{"formula": "orthorhombic HfO2", "sg": "#29", "case": "H-C pair (H_i–C_O), charge 0, spin 1/2, on the O site with 3 Hf at a mean 2.10 Å, about C1 symmetry, nucleus: O with 3 Hf at 2.03 to 2.18 Å, 2.78 Å from the atom with the most spin", "xc": "HSE06", "remark": "this charge is never the stable one; the electron may be partly the host's own", "p-orbital spin population in the atom's PAW sphere [electrons]": 0.029}